Calculated properties

Formula; Space group; Theory; E_f [eV atom⁻¹]
FeV2O4; Fd-3m; DFT (PBE); -1.91
TlBiTe2; R-3m; r²SCAN+rVV10; -0.34
CsNbF6; Fm-3m; DFT (PBE); -3.19
K2SnBi2; Ibam; r²SCAN+rVV10; -0.36
BaTiS3; P21; DFT (r2SCAN); -1.95
Hg2S; Pnma; r²SCAN+rVV10; -0.10
TlCrI3; C2/c; DFT (r2SCAN); -0.64
RbLi4AlO4; C2221; DFT (r2SCAN); -2.25
RbK3ZnO3; P1; DFT (PBEsol); -1.22
TaNbS2; P-6m2; DFT (r2SCAN); -0.94
RbMn2SbTe; I4mm; r²SCAN+rVV10; -0.65
ZrTiNb2S8; C2/m; DFT (r2SCAN); -1.38
Th3NiAs6; P4/nmm; DFT (r2SCAN); -1.12
Sr2C2S; P4/nmm; DFT (r2SCAN); -1.05
vacancy-ordered double perovskite Rb2PdI6; -; DFT (PBE); -0.76
MgTiS2Cl2; P-3m1; r²SCAN+rVV10; -1.85
half-Heusler LiAlGe; -; DFT (PBE); -0.30
AgPt2O5; C2/c; DFT (r2SCAN); -0.33
Pb2HgCl6; P-6; r²SCAN+rVV10; -1.21
MoCrCN; R3m; DFT (r2SCAN); -0.39
K4Sr2SnAs4; P63cm; r²SCAN+rVV10; -0.86
Hf3Ru3Ge2P; P-62m; DFT (r2SCAN); -0.91
BPO4; P2/c; DFT (r2SCAN); -2.44
NiTeI6; R3; r²SCAN+rVV10; -0.20